DFT results

formula & symmetry & case & functional & remark & ΔE$_f$ [eV per atom] & experiment \\
\hline
Al$_4$Ti$_2$Y & No. 139 & - & DFT (LDA) & doubtful: it includes the strain energy of another functional's geometry & -0.44 & - \\
Pd$_5$S$_5$O$_3$ & No. 8 & - & DFT (LDA) & doubtful: it includes the strain energy of another functional's geometry & -0.44 & - \\
alpha-tungsten carbide & - & - & MACE-MPA-0 (machine-learned potential) & - & -0.12 & formation enthalpy = -0.197 eV/atom (hexagonal) \\
Ba$_3$SiO & No. 221 & - & DFT-r2SCAN & - & -1.38 & - \\
Ga$_5$PtRu$_4$ & No. 123 & - & WC & - & -0.35 & - \\
VAg$_3$Se$_4$ & No. 44 & - & SevenNet-l3i5 (machine-learned potential) & doubtful: it relaxed to a cell whose proportions differ from the given one's by over 8% & -0.25 & - \\
ScCoBC & Pm & Pm order with 100% unlike pairs & AM05 & doubtful: it includes the strain energy of another functional's geometry & -0.35 & - \\
ScAsS$_4$ & No. 82 & - & DFT (LDA) & - & -0.71 & - \\
CuGa3As2Se2 & P-4m2 & - & MACE-MPA-0 (machine-learned potential) & - & -0.41 & - \\
Mo$_2$Ta & No. 227 & - & RPA@r²SCAN & - & 0.06 & - \\
SrLa3Mg4 & I41/amd & - & PET-OMat-S (machine-learned potential) & - & -0.08 & - \\
C$_2$H$_6$Zn & No. 14 & - & RPA@r²SCAN & - & -0.04 & - \\